With HSE06, we obtain for CdK<sub>2</sub>Cl<sub>4</sub> (Pbam, orthorhombic) a calculated least direct gap of 5.20 eV and a calculated band gap with spin-orbit coupling of 5.06 eV.

Calculations on Ga<sub>2</sub>Be<sub>3</sub>Nb<sub>3</sub> (Cmcm, orthorhombic) with r2SCAN yield a resistivity times mean free path along worst axis of 33.0 ×10⁻¹⁶ Ω m².